Simulation summary

crystal & system & functional & remark & result \\
\hline
one tantalum atom on an unsupported 1H-WS2 monolayer with two neighbouring sulfur vacancies on the upper side & where it lands from above, in a periodic sheet of 79 atoms & HSE06+rVV10 on r2SCAN+rVV10 geometries & - & highest occupied level relative to vacuum on the atom side -5.09 eV; LUMO energy referenced to vacuum at the atom-bearing face -4.23 eV \\
pristine monolayer hexagonal BN (h-BN), free-standing, with a single calcium atom on it & where it lands, in a periodic sheet of 72 atoms & HSE06+rVV10 on r2SCAN+rVV10 geometries & - & highest occupied level relative to vacuum on the atom side -3.86 eV; LUMO energy referenced to vacuum at the atom-bearing face -1.43 eV \\
one chromium atom on an unsupported GaS monolayer with one sulfur vacancy on the upper side & where it lands from above, in a periodic sheet of 63 atoms & HSE06+rVV10 on r2SCAN+rVV10 geometries & - & highest occupied level relative to vacuum on the atom side -5.34 eV; LUMO energy referenced to vacuum at the atom-bearing face -3.78 eV \\
one Pb atom on free-standing pristine monolayer 1T-PtSe2 & where it lands, in a periodic sheet of 48 atoms & HSE06+rVV10 on r2SCAN+rVV10 geometries & - & highest occupied level relative to vacuum on the atom side -4.74 eV; LUMO energy referenced to vacuum at the atom-bearing face -4.04 eV \\
one Ni atom on a free-standing octahedral (1T) HfSe2 monolayer missing one Se atom from its upper face & where it lands from above, in a periodic sheet of 47 atoms & r2SCAN+rVV10 & - & highest occupied level relative to vacuum on the atom side -5.95 eV; LUMO energy referenced to vacuum at the atom-bearing face -4.84 eV \\
one W atom adsorbed on 6% biaxially tensile-strained free-standing pristine monolayer h-BN & where it lands, in a periodic sheet of 72 atoms & r2SCAN+rVV10 & - & highest occupied level relative to vacuum on the atom side -3.90 eV; LUMO energy referenced to vacuum at the atom-bearing face -2.25 eV \\
one Rh atom on free-standing monolayer 1H-MoS2 with O in place of both S atoms of one column & where it lands, in a periodic sheet of 81 atoms & HSE06+rVV10 on r2SCAN+rVV10 geometries & - & highest occupied level relative to vacuum on the atom side -5.54 eV; LUMO energy referenced to vacuum at the atom-bearing face -4.14 eV \\
single Pb adatom on a free-standing pristine GaS monolayer & where it lands, in a periodic sheet of 64 atoms & r2SCAN+rVV10 & - & highest occupied level relative to vacuum on the atom side -4.21 eV; LUMO energy referenced to vacuum at the atom-bearing face -3.72 eV \\
one Ti atom on free-standing monolayer h-BN with a single B vacancy, at 6% biaxial tension & where it lands, in a periodic sheet of 71 atoms & r2SCAN+rVV10 & - & highest occupied level relative to vacuum on the atom side -4.19 eV; LUMO energy referenced to vacuum at the atom-bearing face -2.39 eV \\
one K atom on a free-standing trigonal-prismatic (1H) WS2 monolayer with two adjacent S top-bottom pairs missing & where it lands, in a periodic sheet of 77 atoms & HSE06+rVV10 on r2SCAN+rVV10 geometries & - & highest occupied level relative to vacuum on the atom side -4.88 eV; LUMO energy referenced to vacuum at the atom-bearing face -3.95 eV \\
one Sb atom on a free-standing octahedral (1T) PtS2 monolayer missing one S atom from its upper face & where it lands from above, in a periodic sheet of 47 atoms & HSE06+rVV10 on r2SCAN+rVV10 geometries & - & highest occupied level relative to vacuum on the atom side -6.36 eV; LUMO energy referenced to vacuum at the atom-bearing face -5.78 eV \\
one Co atom on free-standing pristine monolayer 1H-WS2 & where it lands, in a periodic sheet of 81 atoms & r2SCAN+rVV10 & - & highest occupied level relative to vacuum on the atom side -4.80 eV; LUMO energy referenced to vacuum at the atom-bearing face -4.12 eV \\
one Na atom on free-standing pristine monolayer 1T-PtS2 & where it lands, in a periodic sheet of 48 atoms & HSE06+rVV10 on r2SCAN+rVV10 geometries & the spin state depends on the k-mesh & highest occupied level relative to vacuum on the atom side -4.17 eV; LUMO energy referenced to vacuum at the atom-bearing face -3.51 eV \\
single Sc atom on freestanding monolayer h-BN with one N vacancy & where it lands from above, in a periodic sheet of 71 atoms & r2SCAN+rVV10 & - & highest occupied level relative to vacuum on the atom side -3.58 eV; LUMO energy referenced to vacuum at the atom-bearing face -2.29 eV \\
one lead atom on an unsupported 1H-phase MoSe2 monolayer with one selenium vacancy on the upper side & where it lands from above, in a periodic sheet of 80 atoms & HSE06+rVV10 on r2SCAN+rVV10 geometries & - & highest occupied level relative to vacuum on the atom side -5.50 eV; LUMO energy referenced to vacuum at the atom-bearing face -4.37 eV \\
one Cu atom on free-standing monolayer 1H-WS2 with two S vacancies, one in each face and as close as they can be & where it lands, in a periodic sheet of 79 atoms & HSE06+rVV10 on r2SCAN+rVV10 geometries & - & highest occupied level relative to vacuum on the atom side -5.11 eV; LUMO energy referenced to vacuum at the atom-bearing face -4.22 eV \\
one Bi atom on defect-free freestanding single-layer 1H-WS2 & where it lands, in a periodic sheet of 81 atoms & r2SCAN+rVV10 & - & highest occupied level relative to vacuum on the atom side -5.29 eV; LUMO energy referenced to vacuum at the atom-bearing face -3.94 eV \\
one Re atom on free-standing monolayer 1H-MoS2 with two S vacancies, one in each face and as close as they can be & where it lands, in a periodic sheet of 79 atoms & HSE06+rVV10 on r2SCAN+rVV10 geometries & - & highest occupied level relative to vacuum on the atom side -5.57 eV; LUMO energy referenced to vacuum at the atom-bearing face -4.52 eV \\
one Co atom on a free-standing trigonal-prismatic (1H) MoSe2 monolayer with two adjacent Se top-bottom pairs missing & where it lands, in a periodic sheet of 77 atoms & HSE06+rVV10 on r2SCAN+rVV10 geometries & the spin state depends on the k-mesh & highest occupied level relative to vacuum on the atom side -5.37 eV; LUMO energy referenced to vacuum at the atom-bearing face -4.53 eV \\
one Ag atom on free-standing monolayer 1H-WSe2 with O in place of one Se of the upper face & where it lands from above, in a periodic sheet of 81 atoms & r2SCAN+rVV10 & - & highest occupied level relative to vacuum on the atom side -4.37 eV; LUMO energy referenced to vacuum at the atom-bearing face -3.81 eV \\
isolated Ti atom on free-standing monolayer 1H-MoS2 with one ring bounded by three vacant S columns & where it lands, in a periodic sheet of 75 atoms & HSE06+rVV10 on r2SCAN+rVV10 geometries & - & highest occupied level relative to vacuum on the atom side -5.81 eV; LUMO energy referenced to vacuum at the atom-bearing face -4.94 eV \\
free-standing monolayer 1H-WS2 with a vacancy of one W and all its six S neighbours & in a periodic sheet of 74 atoms & r2SCAN+rVV10 & - & E_HOMO − E_vac -5.60 eV; vacuum-referenced LUMO energy -5.21 eV \\
single W atom on freestanding monolayer 1H-MoS2 with a V_Mo defect & where it lands, in a periodic sheet of 80 atoms & r2SCAN+rVV10 & - & highest occupied level relative to vacuum on the atom side -6.16 eV; LUMO energy referenced to vacuum at the atom-bearing face -4.39 eV \\
lone Sb atom on a substrate-free h-BN monolayer with a four-atom hole left by taking out one N and its three nearest neighbours & where it lands, in a periodic sheet of 68 atoms & HSE06+rVV10 on r2SCAN+rVV10 geometries & - & highest occupied level relative to vacuum on the atom side -6.31 eV; LUMO energy referenced to vacuum at the atom-bearing face -4.59 eV \\
one Sc atom on free-standing monolayer 1H-MoSe2 with one Se vacancy in the upper face & where it lands from above, in a periodic sheet of 80 atoms & r2SCAN+rVV10 & - & highest occupied level relative to vacuum on the atom side -4.88 eV; LUMO energy referenced to vacuum at the atom-bearing face -4.29 eV \\
free-standing monolayer h-BN with a single N vacancy & in a periodic sheet of 71 atoms & HSE06+rVV10 on r2SCAN+rVV10 geometries & - & highest filled level relative to the vacuum (upper face) -3.92 eV; lowest empty level relative to the vacuum (upper face) -2.13 eV \\
one In atom on a free-standing octahedral (1T) HfSe2 monolayer missing one Se atom from its upper face & where it lands from above, in a periodic sheet of 47 atoms & r2SCAN+rVV10 & the spin state depends on the k-mesh & highest occupied level relative to vacuum on the atom side -4.85 eV; LUMO energy referenced to vacuum at the atom-bearing face -4.77 eV \\
one indium atom on an unsupported 1H-MoS2 monolayer with two neighbouring sulfur vacancies on the upper side & where it lands from above, in a periodic sheet of 79 atoms & r2SCAN+rVV10 & - & highest occupied level relative to vacuum on the atom side -5.27 eV; LUMO energy referenced to vacuum at the atom-bearing face -4.80 eV \\
one Pb atom on defect-free freestanding single-layer 1H-WS2 & where it lands, in a periodic sheet of 81 atoms & r2SCAN+rVV10 & - & highest occupied level relative to vacuum on the atom side -4.43 eV; LUMO energy referenced to vacuum at the atom-bearing face -3.84 eV \\
Sb adatom on free-standing 1L 1H-MoS2 with a V_Mo + 3V_S defect complex of adjacent sites, cut from the upper face & where it lands from above, in a periodic sheet of 77 atoms & r2SCAN+rVV10 & - & highest occupied level relative to vacuum on the atom side -5.67 eV; LUMO energy referenced to vacuum at the atom-bearing face -5.20 eV \\
one Co atom adsorbed on 4% biaxially tensile-strained free-standing pristine monolayer h-BN & where it lands, in a periodic sheet of 72 atoms & r2SCAN+rVV10 & - & highest occupied level relative to vacuum on the atom side -3.96 eV; LUMO energy referenced to vacuum at the atom-bearing face -2.15 eV \\
one Na atom on free-standing pristine monolayer 1T-SnS2 & where it lands, in a periodic sheet of 48 atoms & r2SCAN+rVV10 & the spin state depends on the k-mesh & highest occupied level relative to vacuum on the atom side -4.46 eV; LUMO energy referenced to vacuum at the atom-bearing face -4.36 eV \\